First-principles data

r²SCAN predicts that bismuth at the nickel position in cubic nickel monoaluminide (Pm-3m) (Δμ_i ≤ 0 and vacancy E_f ≥ 0 as the only bounds on the rich limits, no limits from other compounds) (remark: not checked against measurements; may not be converged with the cell's size) has a Bi impurity formation energy in the Ni-rich limit, referenced to bulk Bi of 5.68 eV and a Bi impurity formation energy in the Al-rich limit, referenced to bulk Bi of 4.62 eV.
RPBE on r2SCAN geometries gives Ga on W's site in WN (Pm-3m) (rich limits set by the pure elements or spontaneous vacancies, ignoring other compounds) (remark: not checked against measurements) a Ga impurity formation energy in the W-rich limit, referenced to bulk Ga of 2.71 eV and a Ga impurity formation energy in the N-rich limit, referenced to bulk Ga of 2.23 eV.